Simulation summary

| Crystal | Symmetry | Case | experiment | Method | Remark | Result |
|---|---|---|---|---|---|---|
| Mn2VPO7 | Cm | - | - | PET-OMat-S (machine-learned potential) | - | volume per atom 13 Å³ per atom |
| VCo3 | I4/mmm | (100)-oriented surface, 5.2-Å-thick slab | - | LDA | doubtful | electron work function 4.5 eV |
| TiSi | Cmmm | neutral Si vacancy, 32-atom cell, Ti-rich | - | PBEsol | - | formation energy 1.0 eV |
| chalcopyrite copper gallium diselenide | - | (110)-oriented surface, 7.9-Å-thick slab | - | LDA | doubtful: it includes the strain energy of another functional's geometry | E_surf 0.6 J/m² |
| lanthanum copper oxysulfide (LaCuOS) | P4/nmm | (100)-oriented surface, 4.0-Å-thick slab | - | PBE+D3(BJ) | - | ionisation energy 4.3 eV |
| CdSnSb2 | P3m1 | (11-20)-oriented surface, 9.2-Å-thick slab | - | PBEsol | - | ionisation energy 4.6 eV |
| HfWTe8 | P422 | (110)-oriented surface, 14.0-Å-thick slab | - | PBE | - | mean distance to the closest neighbouring atom 2.828 Å; film thickness (nucleus to nucleus) 13.45 Å; minimum distance between any two atoms 2.724 Å |
| CdZnSn2Sb4 | I-4 | Ta-for-Sn substitution (Ta_Sn) (site 2 of 2), substituted fraction x = 1/8 | - | PBE | - | calculated HOMO-LUMO gap 0.000 eV |
| β-AuSe | C2/m | (010) surface, 5.6 Å film | bulk AuSe (α, C2/m): band gap = 0.6 eV (bulk) | PBEsol | - | calculated VBM–CBM gap 0.0 eV |
| PdAu | R-3m | (11-20)-oriented surface, 9.9-Å-thick slab | - | r2SCAN | doubtful | DOS near EF (about ±0.2 eV) 0.708 states/eV per atom |
| Ni3Sn2Sb2 | C2/m | - | - | MACE-MPA-0 (machine-learned potential) | without LO-TO splitting | top zone-centre optical mode 209 cm-1 |
| Cu2GaBS4 | I-4 | (100)-oriented surface, 10.2-Å-thick slab | - | PBEsol | - | mean distance to the closest neighbouring atom 2.023 Å; film thickness (nucleus to nucleus) 10.32 Å; minimum distance between any two atoms 1.799 Å |
| hcp cadmium | - | (0001)-oriented surface, 13.2-Å-thick slab | Cd (hcp, P63/mmc): work function = 4.08 eV | LDA | doubtful: the k-mesh, or the interpolation on it, may be too coarse | electron work function 4.1 eV |
| Nb3CN2 | P-6m2 | neutral N self-interstitial (N_i), 24-atom supercell, elemental reference states | - | rev-vdW-DF2 | doubtful: it includes the strain energy of another functional's geometry | formation energy 2.4 eV |
| In2GaAlSeS5 | P1 | - | - | HSE06 | - | calculated VBM–CBM gap 1.4 eV |
| Hf2Ti3CN4 | R-3m | neutral missing Ti atom (V_Ti) (site 2 of 2), 40-atom supercell, elemental reference states | - | PET-OMAD-S (machine-learned potential) | - | formation energy 3.8 eV |
| wurtzite ZnO | P63mc | (10-10) surface, 11.4 Å film | - | LDA | - | E_surf 1.4 J/m² |
| Li2MgBi | P4/mmm | - | - | PBE | - | DOS near EF (about ±0.4 eV) 0.250 states/eV per atom; Voigt–Reuss–Hill shear modulus 25.26 GPa; aggregate Young's modulus Y (VRH) 59.63 GPa; elastic stiffness constant C11 76.12 GPa; elastic stiffness constant C12 16.72 GPa; elastic stiffness constant C13 10.74 GPa |
| MoRu | P-6m2 | Nb substituting for Mo, 1 in 18 | - | r2SCAN+rVV10 | - | DOS near EF (about ±0.4 eV) 0.904 states/eV per atom |
| AlIn3Ga4As8 | P3m1 | - | - | PBE | - | theoretical density 5.021 g/cm³; mean distance to the closest neighbouring atom 2.517 Å; a-axis lattice constant 8.333 Å; c-axis length 6.872 Å; mean interatomic distance between indium and its 4 nearest neighbouring atoms 2.637 Å; mean interatomic distance between aluminum and its 4 nearest neighbouring atoms 2.482 Å |
| W2Mo2Se7Te | Cm | - | - | r2SCAN | - | calculated max. energy gap near EF 1.022 eV; calculated HOMO-LUMO gap 1.022 eV |
| CoNi3Si8 | Pm-3m | - | - | PBEsol | - | DOS near EF (about ±0.4 eV) 0.197 states/eV per atom |
| NbTi3O8 | Cmmm | neutral O vacancy (site 2 of 3), 24-atom cell, from the pure elements | - | LDA | doubtful: it includes the strain energy of another functional's geometry | formation energy 5.8 eV |
| gallium antimonide (GaSb) | - | (110)-oriented surface, 6.5-Å-thick slab | electron affinity = 4.06 eV (single crystal, (110) face, photoelectric threshold minus gap) | r2SCAN | - | electron affinity 4.6 eV |
| BAlN2 | Pmn2_1 | (100)-oriented surface, 12.7-Å-thick slab | - | PBE | doubtful: it includes the strain energy of another functional's geometry | E_surf 0.7 J/m² |
| InGa2Al2AsP4 | Cm | - | - | MACE-MPA-0 (machine-learned potential) | - | K0 83 GPa |
| cubic perovskite ScRh3B | - | neutral Rh antisite on the Sc site (Rh_Sc), 40-atom supercell, elemental reference states | - | PBE | - | formation energy 5.2 eV |
| PdTa2TeS2Se3 | - | 2D slab | - | MACE-MPA-0 (machine-learned potential) | - | formation energy from the elements -0.7 eV atom⁻¹ |
| WMoAgAl5 | P4/mmm | In-for-Ag substitution (In_Ag), substituted fraction x = 1/4 | - | LDA | - | a-axis lattice constant 3.826 Å; c-axis length 8.225 Å; average bond length at the dopant site (12 nearest neighbors) 2.783 Å; lattice volume change on a per-atom basis 0.725 % |
| NbW2MoSi8 | Cmmm | Ga-for-Si substitution (Ga_Si) (next to 3 Nb, 5 Si and 2 W), x_Ga = 12.5% | - | PBEsol | - | DOS near EF (about ±0.4 eV) 0.305 states/eV per atom |
| double perovskite Sr2ZnMoO6 | I4/m | Ta-for-Mo substitution (Ta_Mo), substituted fraction x = 1/4 | - | r2SCAN | - | a-axis lattice constant 5.568 Å; c-axis length 8.029 Å; average bond length at the dopant site (6 nearest neighbors) 1.977 Å; lattice volume change on a per-atom basis 0.319 % |
| YBiO2Cl2 | - | 2D slab | - | PBE | doubtful: it includes the strain energy of another functional's geometry | enthalpy of mixing from the two-dimensional end members BiOCl and YOCl of the same structure type 14.54 meV per atom |